Calculated properties

Crystal, Space group, Case, Method, Remark, Result
hexagonal YAgAl, P-6m2, "(11-20)-oriented surface, 11.4 Å film", HSE12s, "doubtful: the cells may differ in a second way, such as a distortion that only some of them made, so their differences needn't come from the stated change", density of states N(E) averaged over approximately EF ± 0.2 eV 0.560 states/eV per atom
HgZnTe2, Pmn21, "(100) surface, 6.6 Å film", HISS+SOC, -, calculated energy gap 2.08 eV
orthorhombic LaCuHf2N4, Cmcm, "Ba_La, 1 in 6", r2SCAN, -, lattice parameter a 3.310 Å; unit-cell parameter b 11.02 Å; unit-cell parameter c 11.21 Å; mean dopant–neighbour distance over the 2 closest atoms 2.549 Å; atomic volume change ΔΩ/Ω0 0.832 %
orthorhombic VCoNi2Si5, Imm2, "(100)-oriented surface, 3.8 Å film", LDA, doubtful: it includes the strain energy of another functional's geometry, specific surface energy 2.06 J m⁻²
trigonal Hf4ZrS2Se8, P3m1, -, r2SCAN0, -, calculated maximum gap around the Fermi energy 1.852 eV; calculated HOMO-LUMO gap 1.852 eV
cubic MgRhCuSn, F-43m, "(110)-oriented surface, 11.1 Å film", BEEF-vdW, -, density of states N(E) averaged over approximately EF ± 0.2 eV 0.440 states/eV per atom
tetragonal Sc2HfIr3, P4/mmm, -, PBEsol, -, lowest zone-center optical phonon frequency (negative if imaginary) 70.65 1/cm
permingeatite (Cu3SbSe4), -, "Te_Sb, 1 in 4", r2SCAN, -, energy of substitution 1.10 eV
hexagonal SiBi3O7, P6_3, "Va_Si⁰, 44-atom cell", LDA, -, density of states N(E) averaged over approximately EF ± 0.4 eV 0.096 states/eV per atom
trigonal Mg3Y3Ir2Zn, P31m, "Zr_Y, 1 in 9", r2SCAN+rVV10, doubtful: it includes the strain energy of another functional's geometry, energy of substitution 0.42 eV
tetragonal Zr2FeSi2, P4/mbm, "(100)-oriented surface, 12.3 Å film", optB88-vdW, -, calculated energy gap 0.00 eV
MgYSn2, I4/mmm, "(100) surface, 9.0 Å film", LDA, -, E_vac − EF 3.26 eV
In4PAsSb2, P-4m2, "Si substituting for In (next to 2 P and 2 Sb), 1 in 16", r2SCAN, -, lattice parameter a 4.440 Å; unit-cell parameter c 12.41 Å; mean dopant–neighbour distance over the 4 closest atoms 2.472 Å; atomic volume change ΔΩ/Ω0 -1.447 %
rhombohedral Rh2Co5, R-3m, "Ir_Co (site 1 of 3), 5% Ir", PBEsol, -, lattice parameter a 2.563 Å; unit-cell parameter c 43.11 Å; mean dopant–neighbour distance over the 12 closest atoms 2.565 Å; atomic volume change ΔΩ/Ω0 0.871 %
rhombohedral Pb2Sn2S3Se, R-3m, "(10-10)-oriented surface, 3.6 Å film", HISS, -, calculated energy gap 0.88 eV
tetragonal KRh2P2, I4/mmm, -, r2SCAN+SOC, -, density of states N(E) averaged over approximately EF ± 0.2 eV 0.295 states/eV per atom